We ran r2SCAN+rVV10 on the reaction Ge-O + HCl → Ge-Cl + H-O of one molecule with one Ge-O bond in vitreous GeO2 (encounter complex at a reactive Ge–O bond of 1.74 Å, one chosen for a low product, attacked Ge bound to 4 O, leaving O bound to 2 Ge, angle 136° to the bond) (remark: a learned potential made the glass) and found that its distance of the departing oxygen atom from the attacked germanium atom is 1.74 angstrom, its Ge(attacked)–Cl(molecule) distance is 5.89 angstrom, its d(Cl_molecule–H_transferred) is 1.29 angstrom and its distance between the leaving-group oxygen and the transferring hydrogen is 4.51 angstrom.